Calculated properties

RaOHBr (space group Pnma, #62); r²SCAN; me* along b 0.31 m₀; me*[001] 0.35 m₀; electron effective mass along [100] 0.36 m₀